DFT results

| Crystal | System | Theory | Remark | Result |
|---|---|---|---|---|
| excess Cd atom in non-crystalline Si$_{3}$N$_{4}$ | charge +2, Fermi level at mid-gap, mean over cells' lowest sites | HSE06 on r²SCAN geometries | not checked against measurements; a learned potential made the glass; the guest binds to a flaw of the glass in some cells | solution energy relative to a free Cd atom 0.86 eV |
| an extra Sr atom in hydrogenated amorphous silicon carbide (SiC:H) with 42% H | charge 0, mean over cells' lowest sites | DD-PBE0 on r²SCAN geometries | not checked against measurements; the glass is a bond-switching model | solution energy relative to a free Sr atom -1.58 eV |